Relaxed structures from a DFT study of the etch step (*N)2(*NH)Si(NH2) + HF(g) + HF(g) → (*N)2SiF(NH2)···*NH2 + HF(g) (HF adding across the Si-N back bond (to *NH), with a second HF as the proton's relay) on β-Si3N4(0001) with 6.0 NH2 and 6.0 NH per nm²

They can include metastable forms and reference structures, such as a clean host or a free molecule. Learned potentials proposed many of the starting structures, and made any amorphous part.

A slab (F2H47N69Si45), relaxed in r2SCAN+rVV10 with the first 60 atoms held:
163
Lattice="13.1581 0 0 -6.5791 11.3953 0 0 0 25" pbc="T T F"
H 10.907 0.976 6
H 6.859 1.361 6
H 1.971 1.461 6
H 4.328 4.775 6
H 0.28 5.159 6
H 8.55 5.26 6
H -2.251 8.573 6
H 6.859 8.958 6
H 1.971 9.058 6
H 4.546 1.866 6.36
H -0.657 2.727 6.36
H 9.269 3.005 6.359
H -2.033 5.664 6.36
H 5.922 6.525 6.36
H 2.689 6.803 6.359
H 4.546 9.463 6.36
H -0.657 10.323 6.36
H -3.89 10.602 6.359
N 8.772 0 7.197
Si 10.487 0.212 7.197
Si 7.731 1.379 7.197
Si 1.52 2.207 7.197
N -0.203 2.392 7.197
N 4.609 2.426 7.197
N 8.752 2.779 7.197
N 2.193 3.798 7.197
Si 3.908 4.011 7.197
Si 1.152 5.177 7.197
Si 8.099 6.006 7.197
N -1.97 6.225 7.197
N 6.376 6.191 7.197
N 2.173 6.577 7.197
N -4.386 7.597 7.197
Si -2.672 7.809 7.197
Si 7.731 8.975 7.197
Si 1.52 9.804 7.197
N -0.203 9.989 7.197
N 4.609 10.023 7.197
N -4.406 10.375 7.197
N 4.386 0 8.649
N 10.985 1.02 8.649
N 1.97 1.372 8.649
N 6.783 1.406 8.649
Si 5.059 1.591 8.649
Si -1.152 2.42 8.649
Si 9.251 3.586 8.649
N -2.193 3.799 8.649
N 4.406 4.818 8.649
N 0.203 5.205 8.649
N 8.549 5.171 8.649
Si -1.52 5.389 8.649
Si 5.427 6.218 8.649
Si 2.672 7.384 8.649
N 4.386 7.597 8.649
N -2.173 8.617 8.649
N 1.97 8.969 8.649
N 6.782 9.003 8.649
Si 5.059 9.188 8.649
Si -1.152 10.017 8.649
Si -3.908 11.183 8.649
N 8.774 0 10.136
Si 10.492 0.198 10.089
Si 7.738 1.393 10.105
Si 1.509 2.205 10.101
N -0.218 2.39 10.094
N 4.619 2.411 10.095
N 8.765 2.791 10.102
N 2.192 3.795 10.124
Si 3.912 3.996 10.099
Si 1.159 5.186 10.102
Si 8.086 6.005 10.109
N -1.96 6.213 10.097
N 6.36 6.19 10.09
N 2.175 6.593 10.094
N -4.387 7.598 10.122
Si -2.667 7.798 10.103
Si 7.739 8.986 10.101
Si 1.502 9.804 10.103
N -0.221 9.99 10.097
N 4.617 10.011 10.096
N -4.399 10.389 10.094
Si -1.161 2.424 11.547
N 4.4 4.802 11.548
Si 5.407 6.205 11.543
N 4.382 -0.001 11.65
N 10.998 1.004 11.55
N 1.943 1.371 11.557
N 6.798 1.408 11.56
Si 5.077 1.584 11.557
Si 9.244 3.614 11.565
N -2.189 3.804 11.643
N 0.221 5.209 11.558
N 8.531 5.183 11.566
Si -1.499 5.391 11.559
Si 2.66 7.402 11.555
N 4.377 7.598 11.637
N -2.17 8.597 11.557
N 1.947 8.978 11.562
N 6.794 9.021 11.555
Si 5.081 9.173 11.55
Si -1.17 10.002 11.558
Si -3.916 11.192 11.561
Si 10.433 0.188 12.945
N 4.568 2.454 12.935
N 8.773 2.712 12.932
N 6.402 6.212 12.912
N -1.997 6.254 12.943
N 2.17 6.533 12.941
N -0.168 10.02 12.944
N 4.553 10.036 12.94
N -4.415 10.319 12.943
Si 7.718 1.382 13.032
Si 1.547 2.21 13.019
N -0.17 2.419 12.957
Si 3.901 4.027 13.017
Si 1.148 5.168 13.027
Si 8.088 6.008 13.049
Si -2.682 7.818 13.025
Si 7.725 8.943 13.022
Si 1.517 9.796 13.029
N 8.763 0 13.197
N 2.195 3.798 13.166
N -4.382 7.589 13.152
H 4.165 1.825 13.628
H -0.446 3.19 13.575
H 2.926 6.488 13.624
H 6.04 6.83 13.634
H 4.101 9.397 13.597
H -3.656 10.261 13.623
H -0.518 10.676 13.64
H -2.241 5.639 13.714
H 9.261 2.971 13.791
H 12.097 1.302 14.132
N 11.155 0.969 14.427
N 6.74 1.323 14.449
N 2.092 1.378 14.424
N 4.332 4.926 14.425
N 0.182 5.038 14.434
N -2.26 8.717 14.437
N 6.733 8.845 14.424
N 2.095 8.98 14.438
N 8.392 5.265 14.544
H 1.831 0.412 14.557
H 6.068 2.069 14.565
H 5.31 5.109 14.602
H 1.789 8.026 14.573
H -1.277 8.889 14.591
H 6.044 9.55 14.62
H 8.125 4.311 14.726
H -0.542 5.679 14.713
H 10.668 1.833 14.869
H 9.184 5.513 15.12
H 11.253 0.271 15.159
H 0.611 4.615 15.243
H 7.271 1.188 15.3
H 2.076 1.902 15.287
H 3.855 4.645 15.27
H -2.691 8.355 15.279
H 7.163 8.468 15.255
H 1.992 9.515 15.29
F 10.082 2.986 15.481
H 10.585 4.181 15.808
F -2.262 5.124 16.001

A slab (F2H47N69Si45), relaxed in r2SCAN+rVV10 with the first 60 atoms held:
163
Lattice="13.1581 0 0 -6.5791 11.3953 0 0 0 25" pbc="T T F"
H 10.907 0.976 6
H 6.859 1.361 6
H 1.971 1.461 6
H 4.328 4.775 6
H 0.28 5.159 6
H 8.55 5.26 6
H -2.251 8.573 6
H 6.859 8.958 6
H 1.971 9.058 6
H 4.546 1.866 6.36
H -0.657 2.727 6.36
H 9.269 3.005 6.359
H -2.033 5.664 6.36
H 5.922 6.525 6.36
H 2.689 6.803 6.359
H 4.546 9.463 6.36
H -0.657 10.323 6.36
H -3.89 10.602 6.359
N 8.772 0 7.197
Si 10.487 0.212 7.197
Si 7.731 1.379 7.197
Si 1.52 2.207 7.197
N -0.203 2.392 7.197
N 4.609 2.426 7.197
N 8.752 2.779 7.197
N 2.193 3.798 7.197
Si 3.908 4.011 7.197
Si 1.152 5.177 7.197
Si 8.099 6.006 7.197
N -1.97 6.225 7.197
N 6.376 6.191 7.197
N 2.173 6.577 7.197
N -4.386 7.597 7.197
Si -2.672 7.809 7.197
Si 7.731 8.975 7.197
Si 1.52 9.804 7.197
N -0.203 9.989 7.197
N 4.609 10.023 7.197
N -4.406 10.375 7.197
N 4.386 0 8.649
N 10.985 1.02 8.649
N 1.97 1.372 8.649
N 6.783 1.406 8.649
Si 5.059 1.591 8.649
Si -1.152 2.42 8.649
Si 9.251 3.586 8.649
N -2.193 3.799 8.649
N 4.406 4.818 8.649
N 0.203 5.205 8.649
N 8.549 5.171 8.649
Si -1.52 5.389 8.649
Si 5.427 6.218 8.649
Si 2.672 7.384 8.649
N 4.386 7.597 8.649
N -2.173 8.617 8.649
N 1.97 8.969 8.649
N 6.782 9.003 8.649
Si 5.059 9.188 8.649
Si -1.152 10.017 8.649
Si -3.908 11.183 8.649
Si 10.487 0.195 10.081
Si 7.733 1.392 10.106
Si 1.511 2.207 10.102
N -0.215 2.389 10.091
N 4.618 2.411 10.096
N 8.761 2.789 10.097
N 2.193 3.795 10.121
Si 3.912 3.997 10.101
Si 1.16 5.186 10.106
Si 8.085 6.006 10.108
N -1.959 6.215 10.095
N 6.358 6.189 10.095
N 2.177 6.594 10.095
N -4.387 7.598 10.122
Si -2.667 7.798 10.103
Si 7.74 8.987 10.101
Si 1.5 9.803 10.103
N -0.223 9.989 10.1
N 4.616 10.01 10.097
N -4.4 10.39 10.096
N 2.191 11.394 10.132
N 10.989 1.009 11.533
Si -1.163 2.425 11.538
N 1.935 1.373 11.562
N 6.796 1.412 11.564
Si 5.072 1.587 11.561
Si 9.25 3.614 11.551
N -2.188 3.805 11.62
N 4.396 4.801 11.554
N 0.224 5.209 11.562
N 8.533 5.181 11.562
Si -1.492 5.388 11.551
Si 5.41 6.198 11.556
Si 2.665 7.402 11.555
N 4.384 7.598 11.648
N -2.171 8.594 11.561
N 1.952 8.981 11.562
N 6.796 9.019 11.556
Si 5.083 9.175 11.553
Si -1.173 10.003 11.563
Si -3.922 11.196 11.564
N 4.378 0 11.655
Si 10.43 0.196 12.921
N -0.183 2.405 12.943
N 4.554 2.457 12.937
N 8.79 2.705 12.918
N -2.016 6.243 12.932
N 6.407 6.191 12.935
N 2.169 6.542 12.939
N -0.167 10.021 12.948
N 4.564 10.052 12.944
N -4.42 10.319 12.946
Si 7.717 1.386 13.036
Si 1.524 2.212 13.024
Si 3.88 4.029 13.023
Si 1.148 5.18 13.05
Si 8.098 5.999 13.048
Si -2.687 7.81 13.024
Si 7.723 8.941 13.024
Si 1.521 9.797 13.03
N 8.764 0.004 13.191
N 2.173 3.795 13.159
N 8.774 7.586 13.151
H 4.144 1.826 13.626
H 2.917 6.504 13.63
H 6.048 6.826 13.645
H 4.106 9.419 13.602
H -3.661 10.267 13.626
H -0.508 10.685 13.642
H -0.593 3.005 13.655
H -2.142 5.613 13.718
H 9.258 3.027 13.758
N 11.1 0.985 14.447
N 2.065 1.389 14.435
N 4.292 4.928 14.432
N -2.257 8.699 14.438
N 6.735 8.837 14.428
N 2.105 8.992 14.441
H 12.104 0.809 14.491
N 6.747 1.345 14.456
H 6.039 2.064 14.52
N 8.39 5.223 14.546
N 0.312 5.321 14.54
H 1.829 0.42 14.582
H 11.003 2.037 14.557
H -0.265 6.148 14.616
H 1.825 8.031 14.585
H -1.286 8.914 14.603
H 6.032 9.524 14.637
H 7.901 4.354 14.714
H 5.258 5.111 14.654
H 9.319 5.138 14.936
F 10.928 3.523 15
H -0.199 4.552 14.955
H 10.635 0.591 15.264
H 7.308 1.334 15.301
H 2.086 1.923 15.291
H 3.743 4.724 15.254
H -2.725 8.407 15.284
H 7.153 8.431 15.251
H 1.995 9.529 15.291
H 9.963 2.965 15.798
F 9.255 2.392 16.211

A slab (F2H47N69Si45), relaxed in r2SCAN+rVV10 with the first 60 atoms held:
163
Lattice="13.1581 0 0 -6.5791 11.3953 0 0 0 25" pbc="T T F"
H 10.907 0.976 6
H 6.859 1.361 6
H 1.971 1.461 6
H 4.328 4.775 6
H 0.28 5.159 6
H 8.55 5.26 6
H -2.251 8.573 6
H 6.859 8.958 6
H 1.971 9.058 6
H 4.546 1.866 6.36
H -0.657 2.727 6.36
H 9.269 3.005 6.359
H -2.033 5.664 6.36
H 5.922 6.525 6.36
H 2.689 6.803 6.359
H 4.546 9.463 6.36
H -0.657 10.323 6.36
H -3.89 10.602 6.359
N 8.772 0 7.197
Si 10.487 0.212 7.197
Si 7.731 1.379 7.197
Si 1.52 2.207 7.197
N -0.203 2.392 7.197
N 4.609 2.426 7.197
N 8.752 2.779 7.197
N 2.193 3.798 7.197
Si 3.908 4.011 7.197
Si 1.152 5.177 7.197
Si 8.099 6.006 7.197
N -1.97 6.225 7.197
N 6.376 6.191 7.197
N 2.173 6.577 7.197
N -4.386 7.597 7.197
Si -2.672 7.809 7.197
Si 7.731 8.975 7.197
Si 1.52 9.804 7.197
N -0.203 9.989 7.197
N 4.609 10.023 7.197
N -4.406 10.375 7.197
N 4.386 0 8.649
N 10.985 1.02 8.649
N 1.97 1.372 8.649
N 6.783 1.406 8.649
Si 5.059 1.591 8.649
Si -1.152 2.42 8.649
Si 9.251 3.586 8.649
N -2.193 3.799 8.649
N 4.406 4.818 8.649
N 0.203 5.205 8.649
N 8.549 5.171 8.649
Si -1.52 5.389 8.649
Si 5.427 6.218 8.649
Si 2.672 7.384 8.649
N 4.386 7.597 8.649
N -2.173 8.617 8.649
N 1.97 8.969 8.649
N 6.782 9.003 8.649
Si 5.059 9.188 8.649
Si -1.152 10.017 8.649
Si -3.908 11.183 8.649
N 8.773 0 10.134
Si 10.491 0.197 10.087
Si 7.735 1.392 10.105
Si 1.508 2.207 10.103
N -0.22 2.391 10.096
N 4.616 2.411 10.095
N 8.765 2.789 10.1
N 2.191 3.796 10.124
Si 3.911 3.997 10.102
Si 1.158 5.188 10.106
Si 8.085 6.005 10.107
N -1.959 6.214 10.092
N 6.359 6.186 10.095
N 2.178 6.591 10.091
N 8.771 7.596 10.127
Si -2.667 7.797 10.101
Si 7.74 8.987 10.101
Si 1.502 9.803 10.103
N -0.221 9.992 10.096
N 4.616 10.01 10.095
N -4.402 10.391 10.095
Si -1.165 2.426 11.549
Si 5.079 9.164 11.544
N 4.376 0.004 11.649
N 10.997 1.002 11.55
N 1.929 1.373 11.564
N 6.792 1.411 11.559
Si 5.071 1.589 11.56
Si 9.248 3.609 11.562
N -2.19 3.808 11.644
N 4.4 4.796 11.556
N 0.222 5.217 11.562
N 8.533 5.178 11.562
Si -1.493 5.397 11.556
Si 5.414 6.191 11.558
Si 2.667 7.398 11.551
N 4.387 7.588 11.639
N -2.174 8.604 11.552
N 1.951 8.975 11.558
N 6.794 9.019 11.554
Si -1.173 10.009 11.556
Si -3.922 11.199 11.561
Si 10.429 0.172 12.937
N 4.553 2.454 12.938
N 8.769 2.711 12.928
N 6.419 6.193 12.935
N -2.019 6.261 12.93
N 2.173 6.536 12.93
N -0.172 10.018 12.94
N 4.547 10.022 12.934
N -4.417 10.321 12.942
Si 7.713 1.377 13.03
Si 1.532 2.213 13.03
N -0.186 2.425 12.966
Si 3.883 4.027 13.026
Si 8.112 6.001 13.037
Si -2.688 7.829 13.016
Si 7.719 8.951 13.02
Si 1.514 9.789 13.025
Si 1.144 5.181 13.05
N 2.175 3.799 13.17
N 8.768 7.597 13.168
N 2.179 11.389 13.184
H 4.156 1.824 13.634
H -0.497 3.162 13.601
H -2.419 5.627 13.62
H 2.909 6.516 13.635
H 6.057 6.826 13.646
H 4.086 9.383 13.584
H -3.66 10.275 13.624
H -0.512 10.68 13.637
H 9.278 2.928 13.784
H 12.022 1.365 14.194
N 11.11 0.932 14.44
N 6.739 1.317 14.448
N 2.074 1.38 14.436
N 4.311 4.924 14.432
N -2.258 8.729 14.426
N 6.716 8.86 14.42
N 2.088 8.978 14.437
N 0.244 5.248 14.49
N 8.675 5.244 14.463
H 1.791 0.418 14.556
H 6.065 2.064 14.553
H 5.287 5.075 14.637
H -0.519 5.904 14.553
H 1.777 8.028 14.589
H -1.279 8.913 14.589
H 6.015 9.568 14.566
H 8.498 4.308 14.787
H 10.507 1.689 14.915
H 11.274 0.214 15.14
H 0.121 4.49 15.146
H 8.919 5.848 15.232
H 7.291 1.227 15.293
H 1.974 1.904 15.295
H 3.785 4.692 15.263
H -2.719 8.431 15.274
H 7.178 8.598 15.279
H 1.998 9.524 15.284
F 9.816 2.772 15.604
H 11.068 3.123 15.973
F -1.102 3.226 16.137

A slab (F2H47N69Si45), relaxed in r2SCAN+rVV10 with the first 60 atoms held:
163
Lattice="13.1581 0 0 -6.5791 11.3953 0 0 0 25" pbc="T T F"
H 10.907 0.976 6
H 6.859 1.361 6
H 1.971 1.461 6
H 4.328 4.775 6
H 0.28 5.159 6
H 8.55 5.26 6
H -2.251 8.573 6
H 6.859 8.958 6
H 1.971 9.058 6
H 4.546 1.866 6.36
H -0.657 2.727 6.36
H 9.269 3.005 6.359
H -2.033 5.664 6.36
H 5.922 6.525 6.36
H 2.689 6.803 6.359
H 4.546 9.463 6.36
H -0.657 10.323 6.36
H -3.89 10.602 6.359
N 8.772 0 7.197
Si 10.487 0.212 7.197
Si 7.731 1.379 7.197
Si 1.52 2.207 7.197
N -0.203 2.392 7.197
N 4.609 2.426 7.197
N 8.752 2.779 7.197
N 2.193 3.798 7.197
Si 3.908 4.011 7.197
Si 1.152 5.177 7.197
Si 8.099 6.006 7.197
N -1.97 6.225 7.197
N 6.376 6.191 7.197
N 2.173 6.577 7.197
N -4.386 7.597 7.197
Si -2.672 7.809 7.197
Si 7.731 8.975 7.197
Si 1.52 9.804 7.197
N -0.203 9.989 7.197
N 4.609 10.023 7.197
N -4.406 10.375 7.197
N 4.386 0 8.649
N 10.985 1.02 8.649
N 1.97 1.372 8.649
N 6.783 1.406 8.649
Si 5.059 1.591 8.649
Si -1.152 2.42 8.649
Si 9.251 3.586 8.649
N -2.193 3.799 8.649
N 4.406 4.818 8.649
N 0.203 5.205 8.649
N 8.549 5.171 8.649
Si -1.52 5.389 8.649
Si 5.427 6.218 8.649
Si 2.672 7.384 8.649
N 4.386 7.597 8.649
N -2.173 8.617 8.649
N 1.97 8.969 8.649
N 6.782 9.003 8.649
Si 5.059 9.188 8.649
Si -1.152 10.017 8.649
Si -3.908 11.183 8.649
N 8.773 0.001 10.13
Si 10.492 0.204 10.102
Si 7.739 1.391 10.102
Si 1.506 2.207 10.103
N -0.218 2.39 10.095
N 4.62 2.412 10.097
N 8.762 2.791 10.094
N 2.193 3.797 10.128
Si 3.913 3.997 10.103
Si 1.157 5.186 10.103
Si 8.091 6.005 10.103
N -1.96 6.209 10.097
N 6.363 6.195 10.099
N 2.178 6.589 10.093
N -4.385 7.599 10.123
Si -2.66 7.796 10.106
Si 7.743 8.985 10.085
Si 1.505 9.806 10.101
N -0.22 9.987 10.096
N 4.614 10.01 10.093
N -4.401 10.391 10.096
N 6.784 9.01 11.535
Si 5.061 9.179 11.547
N 11.002 0.995 11.559
N 1.955 1.378 11.559
N 6.799 1.413 11.556
Si 5.081 1.583 11.557
Si -1.158 2.408 11.56
Si 9.25 3.602 11.556
N 4.403 4.803 11.559
N 0.218 5.216 11.558
N 8.545 5.179 11.553
Si -1.503 5.387 11.564
Si 5.412 6.206 11.554
Si 2.659 7.398 11.552
N 4.378 7.594 11.645
N -2.171 8.594 11.56
N 1.958 8.976 11.553
Si -1.165 9.996 11.562
Si -3.909 11.204 11.556
N -2.189 3.796 11.651
N -2.193 11.392 11.653
N -0.15 2.415 12.942
N 4.577 2.453 12.939
N 8.757 2.717 12.931
N 6.431 6.219 12.925
N -2.001 6.255 12.948
N 2.169 6.524 12.936
Si 7.77 8.932 12.933
N -0.155 10.002 12.938
N -4.42 10.325 12.939
Si 10.481 0.228 13.023
Si 7.728 1.356 13.021
Si 1.545 2.207 13.03
Si 3.9 4.017 13.022
Si 1.141 5.16 13.025
Si 8.125 5.987 13.034
Si -2.666 7.826 13.046
Si 1.534 9.802 13.018
N 4.571 10.034 12.954
N 8.775 7.585 13.147
N 2.197 3.802 13.182
N 2.201 11.387 13.176
H 4.163 1.822 13.625
H 9.501 2.695 13.627
H -0.492 3.091 13.624
H -2.405 5.633 13.649
H 2.904 6.533 13.638
H 4.059 9.41 13.584
H -3.657 10.257 13.617
H -0.512 10.645 13.643
H 5.908 6.338 13.783
H 6.055 9.802 14.306
N 10.928 1.117 14.428
N 6.734 1.276 14.429
N 2.128 1.393 14.431
N 0.152 5.085 14.434
N 8.661 5.181 14.445
N -2.295 8.726 14.443
N 2.117 8.973 14.422
N 6.785 9.096 14.448
N 4.374 4.881 14.456
H 1.874 0.436 14.622
H 11.899 1.352 14.567
H 6.059 2.01 14.578
H 8.379 4.22 14.564
H -0.518 5.82 14.602
H 1.76 8.043 14.588
H -1.349 8.948 14.701
H 5.327 4.764 14.775
H 6.344 8.231 14.758
H 3.752 4.723 15.237
H -2.95 8.726 15.221
H 7.495 9.312 15.237
H 10.483 0.835 15.29
H 7.218 1.04 15.284
H 2.159 1.939 15.279
H 0.615 4.799 15.284
H 8.49 5.727 15.287
H 2.08 9.526 15.268
F -4.595 9.134 16.228
F 7.492 7.078 16.356
H 8.026 7.96 16.391
